Formula & Symmetry & Case & Method & Remark & Result \\
\hline
Hf$_{2}$TiC$_{3}$ & I4/mmm & - & r²SCAN & - & c-axis resistivity scaling figure of merit (ρ$_{0λ}$) 26.86 10⁻¹⁶ Ω m² \\
Sb2S2Se & R-3m & -0.75% biaxial strain in the (0001) plane & LDA & doubtful: it relaxed to a cell whose proportions differ from the given one's by over 8% & E$_{strain}$ 0.870 meV atom⁻¹; mean in-plane normal stress in the tension-positive convention -0.787 GPa \\
Pt$_{4}$Au & C2/m & - & LDA & - & mean atomic volume 15.1 Å³ per atom \\
YPt2Al3 & P6/mmm & - & TPSS & - & mean atomic volume 17.5 Å³ per atom \\
CsIrS2 & R3m & - & PBEsol & - & mean atomic volume 21.8 Å³ per atom \\
CoFePt$_{2}$ & I$\bar{4}$m2 & - & HSE06 & not the ground state & net magnetization 0.28 μ_B/atom \\
Cd$_{2}$SnSiBi$_{4}$ & I$\bar{4}$2m & - & PBEsol & - & mean atomic volume 35.2 Å³ per atom \\
NbMn$_{4}$In & F$\bar{4}$3m & - & HSE06 & - & mean atomic volume 18.0 Å³ per atom \\
Nb$_{4}$Mo & I4/m & - & HSE06 & - & lowest optical-branch frequency at the BZ center (negative for an imaginary mode) 161.7 cm⁻¹ \\
Al2NP & Pmc21 & - & SevenNet-l3i5+D3(BJ) (machine-learned potential) & - & lowest optical-branch frequency at the BZ center (negative for an imaginary mode) 100.7 cm⁻¹ \\
tetragonal strontium hafnate & I4/mcm & ε$_{biax}$ = +2% in the (001) plane & optB88-vdW & - & E$_{strain}$ 9.728 meV atom⁻¹; mean in-plane normal stress in the tension-positive convention 5.804 GPa \\
RbPtO$_{6}$I & P312 & - & LDA & - & calculated band gap E$_{g}$ 2.03 eV \\
Y$_{2}$ZnAl & P4/mmm & - & HSE06 & - & lowest optical-branch frequency at the BZ center (negative for an imaginary mode) 117.3 cm⁻¹ \\
YZrZn$_{2}$ & P4/mmm & - & PET-MAD-S 1.6 (machine-learned potential) & - & mean atomic volume 20.4 Å³ per atom \\
TaVPt$_{2}$Al$_{2}$ & P$\bar{4}$m2 & - & PET-OMat-S (machine-learned potential) & - & mean atomic volume 17.9 Å³ per atom \\
Fe$_{6}$ZnGe & P4/mmm & - & OFR2 & - & net magnetization 1.77 μ_B/atom \\